Calculated properties

PBEsol predicts that a (010) slab of rubidium aluminate (RbAlO$_{2}$) (space group Pna2$_{1}$, #33) (4.0 Å film) has an electron affinity of 2.0 eV.
HSE06@PBE gives a (101) slab of GeS$_{4}$Zn$_{2}$ (space group I$\bar{4}$2m, #121) (4.7 Å film) an electron affinity of 3.1 eV.
HSE06 gives a (11$\bar{2}$0) slab of Bi$_{2}$O$_{6}$Sr (space group P$\bar{3}$1m, #162) (5.6 Å film) an electron affinity of 5.8 eV.
PBEsol+D3(BJ) gives a 2D form of Ga$_{2}$SSe (space group R3m, #160) (3 layers) (remark: doubtful) an electron affinity of 3.9 eV.
As measured, HfO2 (phase not stated) has an electron affinity of 2.7 eV. PBE gives the (100) surface of HfO2 (space group P42/nmc) (3.6 Å film) an electron affinity of 2.3 eV.
PBE+rVV10L predicts that a 2D form of brucite H$_{2}$MgO$_{2}$ (space group P$\bar{3}$m1, #164) (3 layers) has an electron affinity of 1.1 eV.
rev-vdW-DF2 predicts that a sheet of Sn2BiNbO6 (space group R3) (1 layer) has an electron affinity of 2.9 eV.
LAK gives a (11$\bar{2}$0) slab of AsClMg$_{2}$ (space group R3m, #160) (4.4 Å film) an electron affinity of 3.5 eV.